{"compound": "heavily Si-doped GaAlAs2 (P-4m2) with 3.12% substitution on the Al sublattice (3.4×10²⁰ cm⁻³)", "system": "ordered alloy, periodic array of neutral dopants, at the undoped r2SCAN lattice, no spin-orbit coupling", "method": "TASK on r2SCAN geometries", "remark": "the same calculation in HSE06 missed its lab check", "computed change in the band gap on doping (between the host-like band edges) [eV]": -0.026}
{"compound": "F-43m GaAs host with yttrium incorporated at 1.56% of the gallium lattice positions (3.4×10²⁰ cm⁻³)", "system": "periodic array of neutral dopants, at the undoped r2SCAN lattice, no spin-orbit coupling", "method": "LAK on r2SCAN geometries", "remark": "the same calculation in HSE06 missed its lab check", "computed change in the band gap on doping (between the host-like band edges) [eV]": 0.038}
{"compound": "BAs:Se (F-43m, [Se] = 2.3×10²¹ cm⁻³, 6.25% of the As sublattice)", "system": "periodic array of neutral dopants, at the undoped r2SCAN lattice, no spin-orbit coupling", "method": "TASK on r2SCAN geometries", "remark": "the same calculation in HSE06 missed its lab check", "computed change in the band gap on doping (between the host-like band edges) [eV]": -0.021}
{"compound": "F-43m CdTe host with copper incorporated at 6.25% of the cadmium lattice positions (9.0×10²⁰ cm⁻³)", "system": "periodic array of neutral dopants, at the undoped r2SCAN+rVV10 lattice, no spin-orbit coupling", "method": "HSE06 on r2SCAN geometries", "remark": "this method missed its lab check", "computed change in the band gap on doping (between the host-like band edges) [eV]": -0.118}
{"compound": "F-43m GaSb host with tellurium incorporated at 1.56% of the antimony lattice positions (2.7×10²⁰ cm⁻³)", "system": "periodic array of neutral dopants, at the undoped r2SCAN+rVV10 lattice, no spin-orbit coupling", "method": "TASK on r2SCAN geometries", "remark": "the same calculation in HSE06 missed its lab check", "computed change in the band gap on doping (between the host-like band edges) [eV]": -0.035}
{"compound": "diamond (Fd-3m structure) in which nitrogen substitutes for 3.12% of the carbon atoms (5.5×10²¹ impurities per cubic centimeter)", "system": "periodic array of neutral dopants, at the undoped r2SCAN lattice, site symmetry 3m, no spin-orbit coupling", "method": "LAK on r2SCAN geometries", "remark": "not checked against measurements; other states lie between the host-like edges", "computed change in the band gap on doping (between the host-like band edges) [eV]": -0.163}
{"compound": "Hf-doped MgZnO2 (Pmc2₁) with 3.12% of the Mg sites replaced by Hf (6.6×10²⁰ cm⁻³)", "system": "ordered alloy, periodic array of neutral dopants, at the undoped r2SCAN lattice, no spin-orbit coupling", "method": "TASK on r2SCAN geometries", "remark": "the same calculation in HSE06 missed its lab check", "computed change in the band gap on doping (between the host-like band edges) [eV]": -0.157}
{"compound": "F-43m GaP host with cadmium incorporated at 3.12% of the gallium lattice positions (7.7×10²⁰ cm⁻³)", "system": "periodic array of neutral dopants, at the undoped r2SCAN lattice, no spin-orbit coupling", "method": "HSE06 on r2SCAN geometries", "remark": "this method missed its lab check", "computed change in the band gap on doping (between the host-like band edges) [eV]": -0.086}
{"compound": "ZnSe (F-43m) with Na on 6.25% of the Zn sites (1.4×10²¹ cm⁻³)", "system": "periodic array of neutral dopants, at the undoped r2SCAN lattice, no spin-orbit coupling", "method": "HSE06 on r2SCAN geometries", "remark": "this method missed its lab check", "computed change in the band gap on doping (between the host-like band edges) [eV]": 0.086}
{"compound": "F-43m InSb host with tellurium incorporated at 1.56% of the antimony lattice positions (2.3×10²⁰ cm⁻³)", "system": "periodic array of neutral dopants, at the undoped r2SCAN+rVV10 lattice, no spin-orbit coupling", "method": "r2SCAN", "remark": "the same calculation in HSE06 missed its lab check", "computed change in the band gap on doping (between the host-like band edges) [eV]": -0.007}
{"compound": "F-43m AlP host with magnesium incorporated at 3.12% of the aluminum lattice positions (7.6×10²⁰ cm⁻³)", "system": "periodic array of neutral dopants, at the undoped r2SCAN lattice, no spin-orbit coupling", "method": "r2SCAN", "remark": "the same calculation in HSE06 missed its lab check", "computed change in the band gap on doping (between the host-like band edges) [eV]": -0.034}
{"compound": "2H-WS2 (P63/mmc) with a substitutional Mo_W density of 7.7×10²⁰ cm⁻³ (4.17% of the W sublattice)", "system": "bulk layered crystal, periodic array of neutral dopants, at the undoped r2SCAN+rVV10 lattice, no spin-orbit coupling", "method": "LAK on r2SCAN+rVV10 geometries", "remark": "the same calculation in HSE06 missed its lab check", "computed change in the band gap on doping (between the host-like band edges) [eV]": -0.006}
{"compound": "β-Ga2O3 (C2/m) with Lu on 4.17% of the Ga sites (1.6×10²¹ cm⁻³)", "system": "periodic array of neutral dopants, site beside 6 O, at the undoped r2SCAN lattice, site symmetry m, no spin-orbit coupling", "method": "LAK on r2SCAN geometries", "remark": "the same calculation in HSE06 missed its lab check", "computed change in the band gap on doping (between the host-like band edges) [eV]": 0.157}
{"compound": "anatase TiO2:F (I41/amd) with F_O on 0.781% of O sites, 4.6×10²⁰ cm⁻³", "system": "periodic array of neutral dopants, at the undoped r2SCAN lattice, no spin-orbit coupling", "method": "r2SCAN", "remark": "the same calculation in HSE06 missed its lab check", "computed change in the band gap on doping (between the host-like band edges) [eV]": 0.039}
{"compound": "InAlP2 (P-4m2) containing 1.4×10²¹ Sn atoms/cm³ in place of 12.5% of the Al atoms", "system": "ordered alloy, periodic array of neutral dopants, at the undoped r2SCAN lattice, no spin-orbit coupling", "method": "TASK on r2SCAN geometries", "remark": "not checked against measurements; other states lie between the host-like edges; the band edge that is followed isn't the host's outermost in this method; its carriers are neither clearly free nor bound", "computed change in the band gap on doping (between the host-like band edges) [eV]": -0.031}
{"compound": "heavily Zn-doped Si3Ge (P-4m2) with 6.25% substitution on the Ge sublattice (7.5×10²⁰ cm⁻³)", "system": "ordered alloy, periodic array of neutral dopants, at the undoped r2SCAN lattice, no spin-orbit coupling", "method": "r2SCAN", "remark": "the same calculation in HSE06 missed its lab check", "computed change in the band gap on doping (between the host-like band edges) [eV]": -0.151}